GaAl3Ge4As4O24 (P-3) by r²SCAN+rVV10 => formation energy per atom -1.98 eV atom⁻¹
Ti19O4N17 (P-1), no spin by r2SCAN meta-GGA => formation energy per atom -2.10 eV atom⁻¹
Pt2Ge (P63/mmc) by r2SCAN meta-GGA => formation energy per atom -0.31 eV atom⁻¹
KCuGeP2 (I-4m2) by r2SCAN meta-GGA => formation energy per atom -0.20 eV atom⁻¹
NaLiSr4Co16Al12Si4 (P4mm) by r2SCAN meta-GGA => formation energy per atom -0.45 eV atom⁻¹
chalcopyrite beryllium silicon nitride by r2SCAN meta-GGA => formation energy per atom -1.39 eV atom⁻¹
Rh2Bi3I2 (R-3m) by r²SCAN+D4 => formation energy per atom -0.09 eV atom⁻¹
Sc3Ru4Al12 (P63/mmc) by r2SCAN meta-GGA => formation energy per atom -0.68 eV atom⁻¹